{"compound": "GaAl2N3", "space_group": "P3m1, no. 156", "system": "(11-20) face, 9.4 Å film", "method": "PBEsol", "E_surf [J/m²]": 2.3}
{"compound": "ZrNbN2", "space_group": "P-6m2", "method": "SCAN", "theoretical E_gap [eV]": 0.0}
{"compound": "MgV2O6", "space_group": "C2/m, no. 12", "method": "HSE03", "theoretical E_gap [eV]": 3.7}
{"compound": "BeBr2", "space_group": "P3_121, no. 152", "system": "neutral native bromine interstitial (Br_{i}), 27-atom cell, Be-rich", "method": "PBE", "formation energy [eV]": 2.9}
{"compound": "Cd6MgSeTe6", "space_group": "Cm", "method": "PBEsol", "theoretical largest Eg near the Fermi energy [eV]": 0.606, "theoretical energy gap between occupied and unoccupied states [eV]": 0.606}
{"compound": "hcp Ag", "space_group": "P63/mmc", "system": "(0001) surface, 11.8 Å film", "method": "WC", "density of states within about 0.2 eV of the Fermi energy [states/eV per atom]": 0.295}
{"compound": "cubic SrTiO3", "system": "nitrogen incorporated on the oxygen sublattice (NO), 1 in 24", "method": "PBEsol", "lattice constant a [Å]": 3.899, "mean dopant–neighbour distance over the 2 closest atoms [Å]": 1.953, "volumetric strain based on volume per atom [%]": 0.511}
{"compound": "Cd2SnO4", "space_group": "Pbam", "system": "(010) surface, 10.1 Å film", "method": "PBE+D3", "ionization potential (IP) [eV]": 5.9}
{"compound": "ordered Sn0.5Ge0.5Se0.25S1.75", "system": "two-dimensional crystal", "method": "PBE+D3(BJ)", "remark": "doubtful: it includes the strain energy of another functional's geometry", "mixing enthalpy ΔH_mix with respect to SnGeSe4 and SnGeS4 in the same 2D structure [meV per atom]": 0.347}
{"compound": "ZnCuSi2O6", "space_group": "Cm", "method": "PBE+D3", "remark": "doubtful: it includes the strain energy of another functional's geometry", "alloy formation enthalpy from the Cm parent compounds ZnSiO3 and CuSiO3 [meV per atom]": 11.64}
{"compound": "sinoite (Si2N2O)", "system": "neutral missing oxygen atom (VO), 30-atom cell, from the pure elements", "method": "PBE+D4", "remark": "doubtful: it includes the strain energy of another functional's geometry", "formation energy [eV]": 5.4}
{"compound": "In2Ga2SSe3", "space_group": "P3m1", "system": "Pb substituting for In (site 1 of 2), 25% Pb", "method": "r²SCAN+D3(BJ)", "remark": "doubtful", "total spin magnetic moment of the cell [Bohr magnetons]": 0.216, "highest spin moment of any atom [Bohr magnetons]": 0.030}